Simulation summary

formula; symmetry; case; functional; (001) out-of-plane strain [%]
Sn2P; I41/amd; +2.25% biaxial strain in the (001) plane; DFT-PBEsol; -1.737
EuNi2As2; I4/mmm; -1.6% biaxial strain in the (001) plane; DFT-PBE; 1.903
tetragonal Cs2 Ni1 O2; I4/mmm, #139; (001) in-plane biaxial strain of -1.6%; DFT-PBEsol; 1.214
tetragonal C1 Ge1 Si2; P-4m2, #115; (001) in-plane biaxial strain of -1%; DFT-PBE; 0.664
TaWC2; P4/mmm; +1.2% biaxial strain in the (001) plane; DFT-PBEsol; -0.394
tetragonal zirconium silicon sulfide; P4/nmm, #129; (001) in-plane biaxial strain of -1.2%; DFT-PBEsol; 0.790
defect chalcopyrite CdGa2Se4; I-4; -3% biaxial strain in the (001) plane; DFT-r2SCAN; 3.410
tetragonal Fe1 Mn3 Ni4; P4/mmm, #123; (001) in-plane biaxial strain of -2%; DFT-PBEsol; 3.252
tetragonal ordered Ca₃Sn₀.₅Ge₀.₅O; P4/mmm, #123; (001) in-plane biaxial strain of +1.2%; DFT-PBEsol; -0.526
tetragonal Be3 O4 Zn1; I-42m, #121; (001) in-plane biaxial strain of +1%; DFT-PBEsol; -1.165
Cu2ZnSnS4; I-4; +1.6% biaxial strain in the (001) plane; DFT-PBEsol; -2.057
tetragonal ordered AlP₀.₂As₀.₈; I-4, #82; (001) in-plane biaxial strain of -1.5%; DFT-PBEsol; 1.499